DFT results

[DFT (LDA)] bismuth (Bi) in #12: mean density of states in a window of roughly ±0.4 eV centred on EF = 0.546 states/eV per atom